Simulation summary

Formula & Symmetry & Case & Functional & Remark & Formation energy [eV] \\
\hline
Rb2KTlI4 & P2/m & neutral K-on-Rb antisite (site 1 of 2), 32-atom cell, from the pure elements & hybrid DFT (HSE06) & doubtful: it includes the strain energy of another functional's geometry & 0.03 \\